We ran LAK on r2SCAN geometries on an O atom (bonded to 2 In and 1 Ga at 1.83 to 2.16 Å) (the lower in coupling of 2 such) in amorphous 2:1:1 indium-gallium-zinc oxide (pristine structure from quench run 5) (remark: such values missed their lab check; a learned potential made the glass) and found that its ¹⁷O quadrupole coupling constant (C_Q) is 4.66 MHz. We ran ωB97M(2) with measured sublimation enthalpies and rev-vdW-DF2's formation energy of the solid on the reaction Ni(CH2CHCH2)Cp(g) + 2 SiH4(g) → NiSi2(s) + 8/5 CpH(g) + 21/5 H2(g) (remark: the same calculation in ωB97M-V missed its lab check) and found that its Δ_rH(298 K) is -0.32 eV. We ran HSE on an undercoordinated Si atom with three Si neighbours near the interface of a HfO2/SiO2 stack on Si(001) (at a depth of 0.7 Å in Si, measured from interface 4 between its lower (001) face and SiO2) (remark: one site in one model; one charge is only metastable; this method failed its lab check) and found that its vertical trap level E_T − E_V(Si) for charge +1 → 0 is 0.27 eV, its structural relaxation energy after vertical charging, q = +1 to q = 0 is 0.35 eV and its offset ΔQ of the potential energy minima in the configuration coordinate diagram, +1/0 is 3.1 amu^½ Å. When the reaction Ir(cod)(Cp)* + O* → Ir(cyclo[CCHCHCHCH])(cod)* + OH* on Ir(211) (cod: 1,5-cyclooctadiene) is calculated with RPBE//rev-vdW-DF2, the barrier height from the separately adsorbed reactants is 1.07 eV. When OH⁻-induced Si–H bond rupture in SiH2(SiH3)-H (a molecular model of silicon) in aqueous media (microsolvated by 3 extra waters, 1 mol/L etchant, associative route) is calculated with PBE0-D3(BJ)/SMD//B3LYP-D4 (remark: this method missed its lab check), the ΔG_RC relative to isolated reactants (T = 25 °C) is 28.7 kJ mol⁻¹, the activation free energy from the separated reactants to the first transition state (Si–O bond formation) at 25 °C is 52.5 kJ mol⁻¹, the free-energy difference at 25 °C (first intermediate, an adduct, minus separated reactants) is 40.2 kJ mol⁻¹, the Gibbs energy at 25 °C of the second transition state, where the silicon–hydrogen bond breaks, referenced to infinitely separated reactants is 63.3 kJ mol⁻¹, the relative Gibbs energy ΔG of INT2 (bond cleaved, incoming group bound to the central atom, 25 °C, separated reactants as zero) is 49.7 kJ mol⁻¹ and the G_rel of the product complex (25 °C, reference: infinitely separated reactants) is -51.6 kJ mol⁻¹. When a Ga-for-In substitution in zinc-blende indium(III) antimonide is calculated with r2SCAN+rVV10, the Bader charge on Ga for defect charge state q = 0 is 0.41 e. When C in an interstitial position in monoclinic gallium(III) oxide (charge +4, Cs symmetry, local vibrational mode: the highest of 4 found about its light atoms, mainly a stretch of O-C) is calculated with r²SCAN (remark: further local modes may be missing), the kinetic energy distribution (KED) fraction for the C atom in the defect is 0.74, the mode kinetic energy fraction on O at 1.29 Å from the defect C atom (higher value of 2 such neighbors) is 0.18, the mode kinetic energy fraction on O at 1.29 Å from the defect C atom (lower value of 2 such neighbors) is 0.05 and the normalized kinetic energy distribution (KED) weight in the mode for a neighboring O atom 1.30 Å away from the defect's C is 0.03. We ran r²SCAN on an interstitial O2 in amorphous InGaZnO_x (In:Ga:Zn = 2:1:3) (charge -1, as a superoxide ion, with O bonded to Zn at 2.07 Å, Zn at 2.15 Å, and O bonded to Zn at 2.14 Å, Zn at 2.37 Å) (remark: a learned potential made the glass) and found that its O–O bond length is 1.330 angstrom, its harmonic wavenumber of the highest localised defect vibration (host immobilised) is 1153 cm^-1 and its mean QTAIM charge of those O atoms is -0.42 e. We ran rev-vdW-DF2//r2SCAN+rVV10 on the reaction AlEt3 → AlEt2* + Et* (AlEt3 = triethylaluminium) on clean Ru(0001) surface (1.01 nm² supercell) (remark: not checked against measurements; other bonds change too) and found that its reaction energy with the products still adsorbed and the surface annealed, referenced to the separated reactants is -2.80 eV. When SiH4 on bare CoSi2(111) terminated by a Si-Co-Si trilayer (molecular adsorption, coverage 0.91 nm⁻²) is calculated with r2SCAN+rVV10 (remark: not checked against measurements; at best metastable, as a reacted form is lower in r2SCAN+rVV10), the binding energy to the surface (negative if bound) is -0.20 eV. We ran B2GP-PLYP-D3(BJ)//ωB97X-D3(BJ) on the gas-phase dissociative electron attachment e⁻ + PhCF3 → C7H5F2 (SMILES F[C](F)c1ccccc1) + F⁻ (parent molecule: trifluoromethylbenzene) (remark: not checked against measurements; spin-contaminated) and found that its reaction threshold energy from thermochemistry at 0 K is 1.79 eV. When the gas-phase dissociation of the loosely bound AlH3(PH3)⁻ complex into AlH2(PH3)⁻ and H is calculated with ωB97M-V//ωB97X-D3(BJ) (remark: not checked against measurements), the 0 K dissociation energy is 2.90 eV. We ran PBE0-D3(BJ)//ωB97X-D3(BJ) on dissociative ionization of gaseous ClOF into ClO + F⁺ + 2 e⁻ by electron impact (remark: not checked against measurements) and found that its reaction threshold energy from thermochemistry at 0 K is 18.94 eV. When a C atom (bonded to O and Ru, and to 2 Mo of the surface) of intact adsorbed RuCpEt(CO)2 on bare Mo(110) (coverage 0.89 per nm²) is calculated with RPBE ΔSCF on r2SCAN+rVV10 geometries (remark: its lab check passed, but had no case like this), the C 1s core-electron binding energy (CEBE) from E_F on a scale anchored to one measured line is 284.72 eV. When the reaction Al(CH3CH(CH2)CH3)3(g) + Ti(N(CH3)2)3Cp(g) → TiAl(s) + 5 CH3C(CH2)CH3(g) + 3 HCN(g) + 7/2 H2(g) is calculated with optB88-vdW//rev-vdW-DF2 (remark: this method missed its lab check, putting depositions too far uphill), the electronic energy of reaction is 8.17 eV, the reaction free energy ΔG(T = 200 °C, p_i = 1 bar for each gas) is 0.20 eV, the reaction free energy ΔG(T = 300 °C, p_i = 1 bar for each gas) is -1.22 eV and the reaction free energy ΔG(T = 400 °C, p_i = 1 bar for each gas) is -2.64 eV. We ran rev-vdW-DF2 on solid Ni(C4H7N2O2)2 (C4H7N2O2 has SMILES CC(=N[O-])C(C)=NO) (molecular crystal, space group C2/c) (remark: this method missed its lab check on differences between like compounds; melting and decomposition are ignored; this method overstates metal-organics' vapor pressures, on average over tenfold; the crystal has an imaginary mode; this functional's sublimation energies depend on the pseudopotentials) and found that its log10(p_vap/Pa) at 25 °C is -9.1, its log10(p_vap/Pa) at 200 °C is 0.3, its log10(p_vap/Pa) at 250 °C is 1.8, its log10(p_vap/Pa) at 300 °C is 3.0 and its T_sub at a vapor pressure of 1 Torr is 535 K. We ran r2SCAN + Boltzmann transport with a constant mean free path on Zr3Au2Al in Fd-3m (relaxed using the r2SCAN functional) (remark: this method missed its lab check; the bands' parts of the mean Hall coefficient nearly cancel, so unequal scattering could change even its sign) and found that its ordinary R_H at 295 K (low-field limit, negative if electron-like) is 5.30 ×10⁻¹⁰ m³/C. When N on O's site next to a vacancy of O in Si2N2O in Cmc21 (charge +1) is calculated with r²SCAN, the Bader charge on a single N atom at 1.7 Å from the defect centre is -2.22 e, the average net Bader charge of 2 silicon atoms at a distance of 2.0 Å from the defect centre is 3.08 e, the average net Bader charge of 2 nitrogen atoms at a distance of 2.2 Å from the defect centre is -2.29 e, the average net Bader charge of 2 nitrogen atoms at a distance of 2.7 Å from the defect centre is -2.31 e, the average net Bader charge of 2 silicon atoms at a distance of 2.7 Å from the defect centre is 2.95 e and the average net Bader charge of 2 nitrogen atoms at a distance of 3.4 Å from the defect centre is -2.29 e. When the gas-phase reaction [MnCl2]2 → 2 MnCl2 is calculated with PBE0-D3(BJ) (remark: not checked against measurements; a ground state's spin is unsure), the dissociation enthalpy at 298 K is 140.2 kJ mol⁻¹ and the entropy of reaction, ΔS_rxn (T = 298 K, P = 1 bar) is 163 J/(mol K). We ran transition-state theory with Eckart tunneling on PBE0-D3(BJ)//ωB97X-D3(BJ) on the gas-phase reaction Mo(CO)5 + Si(OH)(NH2)3 → MoH(OSi(NH2)3)(CO)5 (second reactant: a molecular model of a silanol on nitride; surface modeled: silicon nitride) (remark: not checked against measurements; the pair has a much lower bound form, so the molecule may stay on the site instead) and found that its log10 of the high-pressure-limit rate constant (cm³ molecule⁻¹ s⁻¹) at 100 °C is -27.0, its log10 of the high-pressure-limit rate constant (cm³ molecule⁻¹ s⁻¹) at 200 °C is -24.6, its log10 of the high-pressure-limit rate constant (cm³ molecule⁻¹ s⁻¹) at 300 °C is -23.0 and its log10 of the high-pressure-limit rate constant (cm³ molecule⁻¹ s⁻¹) at 400 °C is -21.9. When V_O in amorphous In-Ga-Zn-O (In:Ga:Zn = 2:3:1 at. ratio) (S3 (174-atom structural model)) is calculated with HSE06 (relaxed in HSE06) (remark: a learned potential made the glass; not checked against measurements; the RPA puts such levels lower in energy), the energy separation E_C − E_T for the +2/0 transition between the lowest-energy sites of the two charge states is -0.01 eV. When the gas-phase reaction SiH2(NMe2)2 + HF → SiHF(NMe2)2 + H2 is calculated with r2SCAN-D4//PBE0-D3(BJ), the ΔH_298K for the reaction is -157.8 kJ mol⁻¹. When wurtzite GaN with Mg on 4.17% of the cation sites and Si on 4.17% of the cation sites (stress-free, one quasi-random Ga44Mg2Si2N48 cell, lowest unconstrained path found for polarization reversal in 48 formula units) is calculated with r2SCAN+rVV10 (remark: not checked against measurements), the activation barrier for ferroelectric switching is 119.2 meV per formula unit. When HfNi3 in R-3m (relaxed using the r2SCAN functional) is calculated with GGA-PBEsol, the ballistic conductance per unit area across the (0001) plane is 0.270 ×10¹⁵ S/m², the ballistic conductance per unit area across the (10-10) plane is 0.164 ×10¹⁵ S/m², the ballistic conductance per unit area across the (11-20) plane is 0.160 ×10¹⁵ S/m² and the ballistic conductance per unit area across the (10-11) plane is 0.170 ×10¹⁵ S/m². We ran r2SCAN ΔSCF on r2SCAN+rVV10 geometries on a C atom (bonded to 3 H and C; one of 4 alike) of gaseous bis(diethylamino)silane (SiH2(NEt2)2) (isolated molecule) and found that its C 1s XPS binding energy on the vacuum scale with single-line experimental calibration is 290.20 eV, its C 1s chemical shift referenced to the carbon atom bonded to 4 H in the free CH4 molecule is -0.64 eV, its initial-state term of ΔE_B(C 1s) relative to C attached to 4 H in CH4 gas is 0.16 eV and its core-hole screening part of the C 1s CLS relative to C coordinated to 4 H in an isolated CH4 molecule is -0.80 eV. We ran HSE06 ΔSCF on r2SCAN geometries on an In atom (neighbours O at 2.09, 2.17, 2.21, 2.31 and 2.32 Å; H at 1.86 Å; nearest metal Ga at 2.91 Å; 1.86 Å from the defect) at interstitial H (charge -1; as H on metal; nearest metals In at 1.9 Å, In at 2.0 Å, Zn at 2.8 Å, In at 2.9 Å and Ga at 3.2 Å) in amorphous 1:4:1 indium-gallium-zinc oxide (remark: not checked against measurements; a learned potential made the glass; usually not the lowest form at this charge; without the cell's charged background, about 0.2 eV higher per unit of positive charge) and found that its In 3d core-level binding energy shift relative to the In average in the defect-free film is -0.07 eV. When the reaction Rh(acac)(cod)* → Rh(cyclo[CCH2CH2CHCHCH2CH2CH])(acac)* + H* on Rh(211) (acac: acetylacetonate, cod: 1,5-cyclooctadiene) is calculated with rev-vdW-DF2, the C-H separation at the saddle point for the dissociating bond is 1.44 angstrom, the absolute value of the transition-state imaginary frequency, frozen slab is 713 cm^-1, the q_ads(TS), net Bader charge is -0.26 e and the ΔE_ZPE‡ for the forward reaction is -0.12 eV. We ran r2SCAN+rVV10 on Al/F co-substituted tetragonal HfO2 of space group P42/nmc, with Al on 6.25% of cation sites and F on 3.12% of anion sites (fully relaxed, single Hf30Al2O62F2 SQS) and found that its average effective coordination number of Al is 4.4, its mean bond length at Al sites is 1.843 angstrom, its average effective coordination number of Hf is 6.5, its mean bond length at Hf sites is 2.126 angstrom, its average effective coordination number of O is 3.1 and its mean bond length at O sites is 2.103 angstrom. When a near-interface C_Si defect in SiO2/4H-SiC(1-100) (1.1 Å into the 4H-SiC from interface 1, at a site bonded to 3 C + 1 O) is calculated with HSE (remark: one site in one model), the total spin magnetisation in charge state -1 is 1 μB, the shortest bond distance from the C atom, to a neighboring C, charge state -1 is 1.567 angstrom, the partial charge of the carbon atom from intrinsic atomic orbitals, charge state -1 is 0.02 e and the largest atomic Hirshfeld spin population, on C, charge state -1 is 0.47 μB. When La-doped wurtzite GaN with La on 16.7% of cation sites ((0001) film, equibiaxial strain 0%, one SQS realization (Ga40La8N48), single polarization domain) is calculated with r2SCAN+rVV10, the clamped-ion piezoelectric coefficient e33 is -0.98 C/m2, the e33, ionic part is 1.89 C/m2 and the clamped-ion component C33 of the elastic tensor is 371 GPa. We ran HSE on W on Si's site in 4H-SiC in P63mc (4H polytype, charge +1, spin 1/2, on the quasi-cubic site of Si, about Cs symmetry, nucleus: Si with 4 C at 1.87 to 1.88 Å, 3.14 Å from the atom with the most spin, mean of 2 alike) (remark: the isotropic part lacks core polarization) and found that its smallest-magnitude principal value of the ²⁹Si hyperfine tensor is -51.5 MHz, its ²⁹Si A-tensor principal component of second-largest magnitude is -51.7 MHz and its ²⁹Si principal hyperfine coupling constant of largest magnitude is -63.2 MHz. We ran rev-vdW-DF2 on adsorbed CH3C(CH2)CH3 on Al/Sc-terminated Al3Sc(111) and found that its maximum C–C bond distance in the adsorbate is 1.50 angstrom.